| formula | space group | case | theory | average DOS within approximately ±0.4 eV of the Fermi level [states/eV per atom] |
|---|---|---|---|---|
| ZrPt3S4Se4 | P3m1 | at 1 GPa | rMS-RPBEl | 0.141 |
| stannic selenide | Pbca, No. 61 | - | HSE06 | 0.201 |
| BiNi8CuSn2 | P3m1, No. 156 | - | AM05 | 0.778 |
| SnWS3Se | C2/m, No. 12 | - | SG4 | 0.432 |